At the r2SCAN+D3(BJ) level, a rock salt CsCl(001) slab (film 13.8 angstroms in thickness) shows an electron affinity of 0.6 eV. According to rVV10, Pt3SnS4Se4 (P2/m, monoclinic) has a bulk modulus of 47 GPa. At the PBEsol level, NiW (P4/mmm, tetragonal) shows a lattice constant a of 2.650 Å, a lattice constant c of 3.691 Å, a density of 15.54 g/cm³, a mean distance to the nearest neighbour of 2.630 Å and a shortest distance between two atoms of 2.630 Å. According to PBE, an Al4As3F3(010) slab (Cm, monoclinic) (film 4.0 angstroms in thickness) has a surface energy of 0.4 J/m².